Calculated properties

## Al2Co4MnCr (space group P4/mmm)
DFT (PBEsol) results
second-order elastic constant C44: 159.9 GPa
VRH Poisson's ratio: 0.298
longitudinal wave velocity of the polycrystalline aggregate: 6.924 km/s
polycrystalline shear wave velocity: 3.712 km/s
Debye temperature from elastic constants: 552.0 K